Relaxed structures from a DFT study of these cases:
- Cu on Si's site with added H near the interface of SiO2 on Si(001)
- Cu on Si's site near the interface of SiO2 on Si(001)

They can include metastable forms and reference structures, such as a clean host or a free molecule. Learned potentials proposed many of the starting structures, and made any amorphous part.

A periodic cell (CuH7O86Si165, charge +1, net moment 1 μB), relaxed in r2SCAN:
259
Lattice="12.1738 0 0 0 12.1738 0 -0.3008 0.1299 29.8115" pbc="T T T"
O 0.977 8.335 0.011
O 5.983 6.079 0.111
Si 9.376 11.258 0.107
O 3.824 1.399 0.221
Si 2.473 8.958 0.402
Si 2.273 0.936 0.533
O 10.43 10.092 0.479
Si 4.494 5.56 0.636
Si 11.737 7.683 0.629
Si 7.13 10.577 0.624
Si 5.303 1.934 0.695
Si 11.918 3.921 0.725
Si 7.474 6.628 0.668
Si 9.569 3.292 0.889
O 9.898 0.306 1.019
Si 2.335 10.993 1.688
Si 3.533 7.35 1.832
Si 6.128 0.089 1.924
Si 1.125 2.448 1.947
Si 7.217 8.602 1.933
Si 10.918 9.441 1.924
Si 8.428 4.976 2.033
Si 12.117 5.876 1.988
Si 4.834 3.747 2.077
Si 9.675 1.403 2.215
Si 4.187 11.573 3.144
Si 5.341 8.021 3.241
Si 0.526 10.425 3.163
Si 2.929 3.151 3.312
Si 1.778 6.651 3.26
Si 9.053 9.106 3.333
Si 7.817 0.701 3.433
Si 11.595 1.793 3.445
Si 6.659 4.296 3.409
Si 10.261 5.563 3.386
Si 1.139 8.561 4.549
Si 3.558 1.232 4.564
Si 6.006 6.188 4.647
Si 4.766 9.818 4.63
Si 10.892 3.687 4.694
Si 2.374 4.925 4.727
Si 8.459 10.979 4.676
Si -0.038 12.122 4.723
Si 7.221 2.494 4.789
Si 9.667 7.354 4.76
Si 1.788 0.622 6.016
Si 5.344 1.855 6.016
Si 4.213 5.538 6.04
Si 11.533 7.984 6.021
Si 2.944 9.17 5.973
Si 6.606 10.386 6.008
Si 9.085 3.078 6.077
Si 0.531 4.317 6.051
Si 7.819 6.744 6.059
Si 10.276 11.578 6.056
Si 6.001 0.046 7.372
Si 9.687 1.251 7.422
Si 1.15 2.465 7.375
Si 4.782 3.686 7.39
Si 8.453 4.907 7.409
Si -0.063 6.149 7.396
Si 3.579 7.365 7.378
Si 7.217 8.573 7.402
Si 10.891 9.772 7.422
Si 2.368 10.982 7.381
Si 7.83 0.65 8.741
Si 2.961 3.081 8.748
Si 6.63 4.266 8.743
Si 1.765 6.739 8.748
Si 4.185 11.605 8.731
Si 11.515 1.887 8.772
Si 10.286 5.534 8.762
Si 5.405 7.946 8.761
Si 9.045 9.165 8.768
Si 0.539 10.417 8.759
Si -0.064 0.07 10.134
Si 3.566 1.252 10.109
Si 7.244 2.468 10.127
Si 2.377 4.909 10.115
Si 6.03 6.088 10.104
Si 9.626 7.323 10.128
Si 1.137 8.567 10.084
Si 4.814 9.8 10.082
Si 8.438 11.008 10.109
Si 10.923 3.733 10.152
Si 11.467 7.968 11.442
Si 2.986 9.167 11.399
Si 1.751 0.669 11.508
Si 5.403 1.844 11.458
Si 9.078 3.119 11.485
Si 0.606 4.342 11.55
Si 4.23 5.445 11.471
Si 7.822 6.683 11.525
Si 6.608 10.398 11.472
Si 10.252 11.653 11.459
Si 3.601 7.32 12.72
Si 9.68 1.31 12.84
H 1.972 7.046 12.818
Si 7.138 8.535 12.801
Si 10.797 9.789 12.762
Si 2.317 10.94 12.783
Si 5.992 12.218 12.841
Si 1.206 2.501 12.932
Si 4.81 3.62 12.875
Si 8.459 4.872 12.936
Si -0.062 6.22 12.855
Si 8.957 9.192 14.129
Si 0.473 10.274 14.106
Si 4.13 11.529 14.136
Si 7.825 0.744 14.172
Si 11.5 1.904 14.228
Si 10.371 5.539 14.248
Si 5.318 7.936 14.222
Si 3.065 3.01 14.348
Si 6.593 4.211 14.302
Cu 1.785 6.598 14.316
Si 8.343 11.054 15.443
Si -0.121 12.133 15.428
Si 5.958 6.121 15.526
Si 9.7 7.423 15.466
Si 0.954 8.422 15.508
Si 4.73 9.76 15.567
Si 3.584 1.056 15.652
Si 10.958 3.719 15.663
Si 2.574 4.914 15.661
Si 7.155 2.376 15.772
Si 7.929 6.585 16.684
Si 10.248 11.439 16.742
Si 2.763 9.255 16.799
Si 6.415 10.908 16.798
Si 1.755 12.22 16.824
Si 8.909 3.547 16.904
Si 11.233 8.488 16.943
Si 5.532 1.032 17.022
Si 0.739 4.316 16.964
O 8.303 5.058 17.129
Si 4.36 5.488 17.118
O 10.695 9.972 17.322
O 2.224 10.717 17.288
O 0.424 5.762 17.643
H 4.935 4.316 17.845
H 9.994 0.186 17.881
O 7.804 7.592 17.955
O 3.024 8.327 18.13
O 1.285 0.709 18.233
O 1.007 3.3 18.217
O 6.892 10.146 18.181
O 9.239 3.098 18.442
O 11.344 7.832 18.428
Si 4.136 7.264 18.685
Si 7.002 8.669 18.849
Si 11.72 6.33 18.871
O 10.373 5.46 19.001
O 5.493 8.11 18.982
Si 1.579 2.055 19.069
Si 4.602 1.336 19.224
O 3.191 2.178 19.247
Si 9.678 4.14 19.617
O 4.321 12.006 19.808
O 5.618 2.129 20.205
O 0.425 6.318 20.204
O 3.705 6.714 20.172
O 7.808 8.811 20.235
O 8.4 4.629 20.448
O 0.789 1.941 20.476
O 10.776 3.406 20.509
H 2.131 10.996 20.603
O 6.067 5.727 20.806
O 10.586 0.863 21.15
O 8.003 1.482 21.081
H 2.422 7.947 21.139
O 8.698 11.149 21.123
Si 3.46 11.383 21.066
Si 11.539 2.182 21.205
Si 4.706 6.354 21.422
Si 6.553 2.032 21.523
Si 7.267 4.926 21.537
Si 8.116 9.703 21.553
Si 9.101 0.44 21.654
Si 0.546 6.93 21.691
O 4.213 10.096 21.692
O 1.722 8.029 21.795
O 6.719 3.521 22.132
O 11.324 7.636 22.074
O 3.352 0.355 22.206
O 5.07 7.702 22.223
O 4.011 5.24 22.355
O 6.726 9.825 22.355
O 9.209 9.044 22.52
O 5.868 1.07 22.644
Si 5.236 9.262 22.611
O 11.777 2.643 22.737
O 0.788 5.657 22.661
O 7.779 5.844 22.77
Si 4.342 1.132 23.215
O 3.904 2.681 23.185
O 9.979 4.583 23.206
Si 10.396 8.239 23.235
O 9.014 0.525 23.27
Si 3.88 4.224 23.609
Si 10.997 3.51 23.861
Si 8.958 5.656 23.864
O 9.732 7.048 24.119
Si 1.078 5.292 24.199
O 11.295 9.151 24.234
O 4.971 9.432 24.209
O 2.461 4.49 24.321
O 11.287 0.239 24.468
Si 9.835 0.935 24.591
O 4.25 0.442 24.685
O 10.079 2.524 24.749
O 5.049 4.501 24.704
O -0.093 4.311 24.756
O 1.136 6.658 25.046
O 1.694 11.999 24.963
O 4.811 7.048 25.14
O 8.387 5.112 25.266
Si 5.434 8.504 25.459
O 7.062 8.493 25.606
Si 0.217 12.163 25.607
Si 11.182 9.384 25.842
Si 3.086 12.276 25.758
O 9.048 0.45 25.894
Si 4.951 5.618 25.872
O 9.588 9.437 26.1
O -0.242 10.757 26.309
Si 1.115 7.377 26.488
O 2.261 8.521 26.511
O 0.312 1.326 26.565
Si 8.073 9.266 26.617
O 2.912 1.398 26.729
Si 7.754 5.072 26.742
O 11.863 8.141 26.65
O 3.308 11.008 26.732
O 3.68 5.263 26.786
O 6.285 5.743 26.767
O 7.45 10.749 26.828
O 4.821 8.972 26.889
O 7.467 3.547 27.18
Si 8.273 12.095 27.183
Si 3.325 9.481 27.253
Si 1.559 1.934 27.448
O 1.751 3.554 27.621
O 1.381 6.214 27.609
O 7.264 1.029 27.773
Si 2.474 5.013 27.818
O 8.74 5.867 27.762
O 8.175 8.47 28.021
Si 7.289 2.516 28.399
O 9.331 11.736 28.357
Si 8.745 7.151 28.782
O 3.026 9.391 28.848
O 1.277 1.218 28.882
H -0.15 4.291 29.13
O 5.898 2.627 29.244
H 6.035 10.488 29.199
O 3.156 5.157 29.289
O 10.274 7.421 29.326
O 8.564 2.796 29.35

A periodic cell (CuH7O86Si165, charge +2), relaxed in r2SCAN:
259
Lattice="12.1738 0 0 0 12.1738 0 -0.3008 0.1299 29.8115" pbc="T T T"
O 0.976 8.337 0.017
O 5.981 6.081 0.112
Si 9.38 11.259 0.1
O 3.822 1.406 0.229
Si 2.473 8.96 0.391
Si 2.271 0.944 0.523
O 10.425 10.085 0.477
Si 4.491 5.564 0.624
Si 11.734 7.682 0.621
Si 7.13 10.584 0.614
Si 5.306 1.941 0.686
Si 11.914 3.929 0.717
Si 7.475 6.633 0.659
Si 9.563 3.294 0.884
O 9.906 0.3 1.022
Si 2.334 10.999 1.693
Si 3.533 7.354 1.836
Si 6.127 0.092 1.923
Si 1.119 2.457 1.948
Si 7.215 8.609 1.927
Si 10.912 9.443 1.924
Si 8.425 4.98 2.03
Si 12.115 5.878 1.996
Si 4.832 3.753 2.078
Si 9.673 1.402 2.21
Si 4.187 11.577 3.14
Si 5.343 8.025 3.238
Si 0.525 10.426 3.157
Si 2.928 3.154 3.306
Si 1.778 6.656 3.257
Si 9.049 9.107 3.33
Si 7.815 0.704 3.429
Si 11.589 1.799 3.442
Si 6.658 4.3 3.407
Si 10.256 5.565 3.385
Si 3.557 1.235 4.568
Si 1.139 8.567 4.555
Si 4.765 9.822 4.631
Si 10.889 3.69 4.7
Si 2.369 4.927 4.73
Si 6.003 6.192 4.65
Si 8.458 10.983 4.678
Si -0.042 12.125 4.722
Si 7.219 2.496 4.79
Si 9.664 7.358 4.762
Si 1.784 0.624 6.013
Si 5.341 1.861 6.016
Si 4.209 5.541 6.038
Si 11.531 7.988 6.021
Si 2.945 9.176 5.974
Si 6.606 10.39 6.006
Si 9.08 3.081 6.079
Si 0.528 4.322 6.051
Si 7.817 6.747 6.06
Si 10.274 11.583 6.056
Si 5.999 0.052 7.374
Si 9.684 1.257 7.428
Si 1.146 2.468 7.379
Si 4.778 3.691 7.395
Si 8.45 4.912 7.415
Si -0.065 6.155 7.401
Si 3.577 7.37 7.382
Si 7.216 8.578 7.405
Si 10.889 9.776 7.425
Si 2.366 10.987 7.385
Si 7.827 0.653 8.742
Si 6.625 4.27 8.746
Si 1.763 6.744 8.75
Si 4.183 11.611 8.729
Si 11.513 1.893 8.776
Si 2.957 3.084 8.751
Si 10.285 5.537 8.763
Si 5.404 7.948 8.761
Si 9.044 9.169 8.768
Si 0.537 10.42 8.76
Si -0.067 0.073 10.136
Si 3.564 1.256 10.114
Si 7.24 2.472 10.129
Si 2.373 4.915 10.121
Si 6.027 6.094 10.11
Si 9.626 7.327 10.13
Si 1.138 8.573 10.09
Si 4.816 9.807 10.081
Si 8.436 11.012 10.111
Si 10.922 3.74 10.161
Si 11.465 7.97 11.444
Si 2.991 9.172 11.396
Si 1.75 0.669 11.508
Si 5.402 1.844 11.461
Si 9.074 3.12 11.486
Si 4.224 5.446 11.476
Si 7.821 6.687 11.526
Si 6.608 10.4 11.471
Si 10.251 11.657 11.459
Si 0.607 4.347 11.56
Si 3.61 7.331 12.725
Si 9.675 1.311 12.839
H 1.976 7.132 12.845
Si 7.144 8.539 12.802
Si 10.796 9.795 12.762
Si 2.32 10.941 12.785
Si 5.992 12.218 12.844
Si 1.205 2.501 12.934
Si 4.808 3.621 12.88
Si 8.452 4.873 12.934
Si -0.066 6.236 12.873
Si 8.958 9.196 14.13
Si 0.477 10.263 14.101
Si 4.133 11.528 14.137
Si 7.826 0.744 14.177
Si 11.5 1.896 14.227
Si 5.328 7.943 14.223
Si 6.59 4.213 14.307
Si 10.36 5.53 14.251
Cu 1.799 6.57 14.303
Si 3.064 3 14.353
Si 8.343 11.054 15.449
Si -0.121 12.126 15.428
Si 5.955 6.122 15.527
Si 9.692 7.42 15.459
Si 0.951 8.404 15.494
Si 4.736 9.761 15.569
Si 3.586 1.049 15.659
Si 10.96 3.714 15.66
Si 2.583 4.911 15.669
Si 7.15 2.374 15.772
Si 7.925 6.583 16.691
Si 10.252 11.431 16.747
Si 2.77 9.233 16.789
Si 6.417 10.909 16.807
Si 1.755 12.203 16.827
Si 8.908 3.543 16.908
Si 11.226 8.471 16.939
Si 5.534 1.031 17.032
Si 0.744 4.3 16.971
O 8.305 5.056 17.119
Si 4.368 5.481 17.129
O 10.707 9.961 17.311
O 2.202 10.687 17.266
O 0.436 5.747 17.647
H 4.943 4.301 17.842
H 10.005 0.174 17.89
O 7.807 7.591 17.957
O 3.024 8.308 18.119
O 1.294 0.683 18.24
O 1.001 3.271 18.207
O 6.898 10.143 18.183
O 9.235 3.092 18.442
O 11.347 7.816 18.418
Si 4.14 7.258 18.693
Si 11.726 6.317 18.873
Si 7.004 8.668 18.856
O 10.38 5.446 18.99
O 5.493 8.11 18.976
Si 1.579 2.036 19.073
Si 4.601 1.332 19.235
O 3.19 2.173 19.244
Si 9.68 4.133 19.621
O 4.319 12 19.806
O 5.617 2.127 20.21
O 0.429 6.315 20.204
O 3.707 6.711 20.176
O 7.81 8.806 20.239
O 8.403 4.63 20.444
O 0.789 1.927 20.477
O 10.78 3.396 20.504
H 2.129 10.996 20.606
O 6.069 5.725 20.804
O 8.006 1.483 21.078
H 2.424 7.954 21.149
O 8.693 11.148 21.12
Si 3.46 11.377 21.069
O 10.586 0.856 21.151
Si 11.54 2.173 21.208
Si 4.709 6.35 21.427
Si 6.557 2.032 21.528
Si 7.271 4.927 21.536
Si 8.117 9.702 21.557
Si 9.1 0.436 21.654
Si 0.546 6.929 21.693
O 4.212 10.087 21.689
O 1.716 8.035 21.797
O 6.724 3.522 22.132
O 11.321 7.631 22.071
O 3.359 0.351 22.207
O 5.071 7.697 22.227
O 4.013 5.234 22.356
O 6.725 9.822 22.356
O 9.212 9.047 22.523
O 5.874 1.07 22.648
Si 5.236 9.258 22.612
O 11.778 2.64 22.736
O 0.793 5.656 22.66
O 7.784 5.847 22.765
Si 4.347 1.13 23.218
O 3.905 2.677 23.188
O 9.983 4.585 23.201
Si 10.399 8.239 23.234
O 9.01 0.522 23.27
Si 3.881 4.22 23.612
Si 10.998 3.51 23.859
Si 8.963 5.658 23.859
O 9.734 7.049 24.121
Si 1.08 5.29 24.198
O 11.302 9.149 24.232
O 4.969 9.432 24.209
O 2.463 4.489 24.326
O 11.285 0.239 24.464
Si 9.834 0.936 24.587
O 4.254 0.441 24.688
O 10.076 2.525 24.745
O 5.05 4.498 24.707
O -0.091 4.31 24.755
O 1.137 6.656 25.046
O 1.695 12.004 24.961
O 4.812 7.047 25.143
O 8.389 5.112 25.261
Si 5.434 8.505 25.457
O 7.062 8.493 25.604
Si 0.216 12.164 25.601
Si 11.185 9.386 25.837
Si 3.086 12.279 25.756
O 9.046 0.454 25.893
Si 4.953 5.617 25.872
O 9.59 9.44 26.095
O -0.24 10.759 26.307
Si 1.113 7.38 26.484
O 2.259 8.524 26.51
O 0.309 1.327 26.562
Si 8.076 9.267 26.61
O 2.912 1.402 26.728
Si 7.755 5.069 26.733
O 11.862 8.144 26.651
O 3.305 11.013 26.736
O 3.684 5.264 26.791
O 6.287 5.74 26.769
O 7.452 10.748 26.831
O 4.821 8.975 26.889
O 7.472 3.543 27.173
Si 3.326 9.485 27.245
Si 8.274 12.095 27.178
Si 1.556 1.94 27.438
O 1.747 3.558 27.621
O 1.381 6.22 27.611
O 7.263 1.024 27.779
Si 2.471 5.016 27.811
O 8.742 5.86 27.761
O 8.181 8.471 28.017
Si 7.289 2.515 28.39
O 9.335 11.74 28.354
Si 8.746 7.148 28.77
O 3.027 9.393 28.846
O 1.275 1.227 28.878
H -0.146 4.299 29.125
O 5.898 2.632 29.239
H 6.029 10.493 29.193
O 8.56 2.796 29.349
O 3.149 5.159 29.29
O 10.274 7.414 29.326

A periodic cell (CuH7O86Si165), relaxed in r2SCAN:
259
Lattice="12.1738 0 0 0 12.1738 0 -0.3008 0.1299 29.8115" pbc="T T T"
O 5.982 6.062 0.092
Si 9.369 11.24 0.099
O 3.819 1.381 0.2
Si 2.473 8.94 0.394
Si 2.269 0.916 0.526
O 10.425 10.077 0.466
Si 4.495 5.544 0.63
Si 11.739 7.667 0.623
Si 7.124 10.556 0.615
Si 5.298 1.913 0.685
Si 11.917 3.902 0.718
Si 7.471 6.608 0.661
Si 9.569 3.275 0.879
O 9.89 0.294 1.001
Si 2.33 10.974 1.667
Si 3.528 7.331 1.816
Si 6.121 0.07 1.909
Si 1.124 2.427 1.935
Si 7.213 8.58 1.921
Si 10.915 9.422 1.912
Si 8.422 4.955 2.024
Si 12.111 5.859 1.974
Si 4.832 3.727 2.06
Si 9.67 1.386 2.205
Si 4.179 11.553 3.131
Si 5.335 8.001 3.232
Si 0.522 10.408 3.151
Si 2.927 3.134 3.302
Si 1.774 6.632 3.251
Si 9.047 9.085 3.321
Si 7.811 0.68 3.419
Si 11.59 1.775 3.435
Si 6.653 4.274 3.401
Si 10.255 5.546 3.376
Si 3.553 1.214 4.547
Si 1.13 8.541 4.532
Si 6 6.169 4.633
Si 4.755 9.799 4.615
Si 10.883 3.669 4.682
Si 2.372 4.908 4.713
Si 8.444 10.955 4.658
Si -0.044 12.101 4.707
Si 7.213 2.47 4.777
Si 9.657 7.335 4.75
Si 1.785 0.602 5.997
Si 5.339 1.824 6.008
Si 0.525 4.297 6.035
Si 4.21 5.517 6.03
Si 11.526 7.966 6.009
Si 2.935 9.148 5.963
Si 6.592 10.367 5.999
Si 10.263 11.554 6.033
Si 9.072 3.06 6.068
Si 7.805 6.727 6.052
Si 9.674 1.221 7.396
Si 1.145 2.441 7.351
Si 4.785 3.662 7.371
Si 8.435 4.89 7.402
Si -0.071 6.128 7.378
Si 3.571 7.342 7.368
Si 7.197 8.556 7.393
Si 10.877 9.755 7.402
Si 2.363 10.964 7.363
Si 5.986 12.189 7.376
Si 7.823 0.635 8.733
Si 11.503 1.855 8.739
Si 2.962 3.053 8.719
Si 10.273 5.516 8.741
Si 1.756 6.713 8.736
Si 9.029 9.151 8.749
Si 0.53 10.406 8.732
Si 4.169 11.562 8.744
Si 6.611 4.256 8.751
Si 5.389 7.925 8.765
Si 1.114 8.558 10.048
Si -0.07 0.053 10.117
Si 3.561 1.232 10.092
Si 7.246 2.457 10.123
Si 10.918 3.697 10.105
Si 2.382 4.869 10.082
Si 5.997 6.074 10.124
Si 9.608 7.309 10.1
Si 4.771 9.746 10.114
Si 8.423 10.989 10.098
Si 5.396 1.835 11.444
Si 11.452 7.946 11.395
Si 2.92 9.096 11.436
Si 10.247 11.634 11.446
Si 1.747 0.659 11.499
Si 9.092 3.112 11.473
Si 0.592 4.295 11.481
Si 4.177 5.451 11.5
Si 7.818 6.67 11.515
Si 6.592 10.373 11.464
Si 0.102 6.221 12.725
Si 10.777 9.753 12.735
Si 9.695 1.302 12.83
Si 3.412 7.244 12.805
Si 7.119 8.513 12.799
Si 2.311 10.925 12.767
Si 5.982 12.205 12.821
Si 1.22 2.497 12.919
Si 4.833 3.62 12.861
Si 8.534 4.89 12.932
Si 7.822 0.747 14.14
Si 8.947 9.18 14.118
Si 0.433 10.321 14.069
Si 4.129 11.508 14.127
Si 11.516 1.907 14.233
Si 10.511 5.592 14.201
Si 5.263 7.898 14.174
Si 3.091 3.01 14.344
Si 6.633 4.223 14.278
Cu 1.794 6.553 14.278
H 0.749 7.205 15.385
Si 8.341 11.062 15.409
Si -0.124 12.129 15.449
Si 5.98 6.13 15.503
Si 9.756 7.443 15.464
Si 4.749 9.737 15.545
Si 3.603 1.061 15.615
Si 10.999 3.753 15.64
Si 7.182 2.384 15.748
Si 2.635 4.907 15.653
Si 0.892 8.703 15.713
Si 7.96 6.59 16.639
Si 1.783 0.092 16.813
Si 6.426 10.905 16.769
Si 10.197 11.497 16.752
Si 8.941 3.565 16.871
Si 2.828 9.333 16.857
Si 5.547 1.032 16.993
Si 0.77 4.37 16.958
Si 11.132 8.602 17.047
O 8.321 5.067 17.117
Si 4.405 5.477 17.117
O 2.331 10.812 17.36
O 10.524 10.049 17.469
O 0.407 5.831 17.603
H 9.925 0.325 17.815
H 5.021 4.35 17.882
O 7.842 7.612 17.907
O 1.263 0.808 18.179
O 3.075 8.364 18.162
O 6.898 10.15 18.163
O 1.049 3.412 18.265
O 9.272 3.105 18.411
O 11.296 7.871 18.492
Si 4.174 7.265 18.674
Si 7.037 8.671 18.817
Si 11.719 6.358 18.86
O 10.39 5.465 19
O 5.541 8.088 18.991
Si 1.597 2.117 19.056
Si 4.62 1.338 19.199
O 3.212 2.185 19.239
Si 9.694 4.139 19.596
O 4.341 12.011 19.799
O 5.636 2.125 20.189
O 0.448 6.325 20.18
O 3.728 6.71 20.16
O 7.853 8.81 20.201
O 8.412 4.617 20.428
O 0.809 1.962 20.465
O 10.779 3.406 20.505
H 2.151 10.991 20.584
O 6.083 5.709 20.797
Si 3.481 11.378 21.047
O 10.609 0.862 21.136
O 8.017 1.464 21.062
H 2.441 7.939 21.123
O 8.736 11.138 21.117
Si 11.556 2.186 21.191
Si 4.724 6.345 21.407
Si 6.569 2.018 21.506
Si 7.285 4.911 21.522
Si 8.143 9.691 21.527
Si 9.125 0.434 21.64
Si 0.565 6.921 21.672
O 4.231 10.087 21.672
O 1.747 8.014 21.788
O 6.744 3.505 22.123
O 11.345 7.628 22.062
O 3.365 0.34 22.2
O 5.093 7.69 22.212
O 4.024 5.232 22.34
O 6.745 9.816 22.32
O 9.22 9.022 22.507
O 5.882 1.059 22.629
O 0.8 5.644 22.639
Si 5.258 9.253 22.588
O 11.791 2.635 22.728
O 7.796 5.831 22.755
Si 4.356 1.121 23.203
O 3.919 2.67 23.172
O 9.986 4.563 23.2
Si 10.411 8.224 23.221
O 9.032 0.529 23.255
Si 3.893 4.215 23.593
Si 11.011 3.498 23.854
Si 8.969 5.642 23.855
O 9.751 7.029 24.106
Si 1.091 5.285 24.179
O 11.303 9.141 24.221
O 4.996 9.425 24.186
O 2.471 4.479 24.301
O 11.302 0.223 24.452
Si 9.853 0.923 24.582
O 4.263 0.435 24.676
O -0.08 4.307 24.743
O 5.059 4.493 24.689
O 10.102 2.51 24.75
O 1.15 6.652 25.022
O 1.708 11.984 24.95
O 4.816 7.04 25.121
O 8.393 5.101 25.256
Si 5.445 8.495 25.44
O 7.073 8.478 25.59
Si 0.23 12.149 25.594
Si 3.098 12.264 25.749
Si 11.191 9.371 25.83
O 9.064 0.429 25.88
Si 4.957 5.612 25.857
O 9.597 9.42 26.089
O -0.232 10.744 26.295
O 0.324 1.313 26.547
Si 1.127 7.365 26.47
O 2.272 8.51 26.49
O 11.874 8.127 26.631
Si 8.081 9.251 26.607
O 2.92 1.385 26.718
Si 7.757 5.063 26.733
O 6.291 5.741 26.749
O 3.319 10.994 26.72
O 3.685 5.252 26.767
O 7.458 10.736 26.805
O 4.83 8.962 26.869
O 7.461 3.54 27.169
Si 3.334 9.467 27.244
Si 8.279 12.081 27.169
Si 1.567 1.92 27.441
O 1.76 3.54 27.601
O 1.389 6.199 27.585
O 7.27 1.021 27.743
O 8.744 5.858 27.75
Si 2.482 4.998 27.805
O 8.177 8.456 28.009
O 9.328 11.719 28.346
Si 7.287 2.503 28.388
Si 8.747 7.138 28.779
O 3.03 9.369 28.834
O 1.276 1.202 28.868
H -0.156 4.274 29.122
O 5.895 2.602 29.227
H 6.037 10.469 29.184
O 8.564 2.782 29.333
O 3.161 5.143 29.272
O 10.276 7.41 29.311
O 0.677 8.447 29.804
